DFT results

(11-20) CdPb₂STe₂ surface in P-3m1, 10.8 Å thin film by PBEsol -> electron affinity 3.95 eV
(010) ordered Mg₀.₅Cd₀.₂₅Hg₀.₂₅Se surface in Cm, 8.6 Å thin film by r²SCAN -> electron affinity 4.07 eV
(11-20) Zn₂BeSe₂Te surface in P3m1, 8.0 Å thin film by HSE12s -> electron affinity 3.18 eV
(100) ordered AlP₀.₄As₀.₆ surface in C2, 4.4 Å thin film by r2SCAN+D4 -> electron affinity 4.71 eV
(001) Tl₂BeGeTe₄ surface in I-42m, 9.8 Å thin film by r²SCAN -> electron affinity 4.66 eV
Sn2GeSi in I-42d, (110) surface, 6.4 Å film, hydrogen-capped by HSE06 -> electron affinity 3.16 eV
AlCl3, Sn substituting for Al in a sheet, 1 in 8 by mBEEF -> electron affinity 5.69 eV
(010) AgYSrSTe₂ surface in Cmcm, 21.4 Å thin film by r2SCAN+D3(BJ) -> electron affinity 2.27 eV
calcium dioxide (CaO₂) in C2/c, (010)-oriented surface, 3.5 Å thin film by r²SCAN -> electron affinity 2.00 eV
InGaWO6 in P-421m, (100) surface, 4.7 Å film by r²SCAN -> electron affinity 5.13 eV
(001) PbBa₂F₆ surface in Immm, 6.4 Å thin film by HISS -> electron affinity 0.42 eV
bismuth oxyselenide (Bi₂O₂Se) in C2/c, (001)-oriented surface, 11.5 Å thin film by HISS -> electron affinity 4.04 eV
TlCdSb in Pnma, (010) surface, 9.9 Å film by PBEsol -> electron affinity 3.86 eV
(100) Li₄OBr₂ surface in I4/mmm, 7.8 Å thin film by PBEsol -> electron affinity 1.76 eV
(100) AlIn₂N₃ surface in I-4m2, 8.4 Å thin film by LDA -> electron affinity 4.92 eV
ilmenite-type ZnGeO3 in R-3, (10-11) surface, 4.1 Å film by HSE06 -> electron affinity 3.50 eV